compound, case, theory, remark, result
amorphous In-Zn oxide (In:Zn = 5:1), "60 In atoms, defect-free, quenched sample 6", r2SCAN, not checked against measurements; a learned potential made the glass, "average initial-state In 1s binding energy shift of the 29 atoms coordinated by 5 O, relative to the average over all In atoms 0.08 eV; average initial-state In 1s binding energy shift of the 29 atoms coordinated by 6 O, relative to the average over all In atoms -0.10 eV"
amorphous In-Ga-Zn oxide (In:Ga:Zn = 1:4:1), "12 In atoms, defect-free, quenched sample 5", r2SCAN, not checked against measurements; a learned potential made the glass, "average initial-state In 1s binding energy shift of the 7 atoms coordinated by 5 O, relative to the average over all In atoms 0.20 eV; average initial-state In 1s binding energy shift of the 4 atoms coordinated by 6 O, relative to the average over all In atoms -0.23 eV"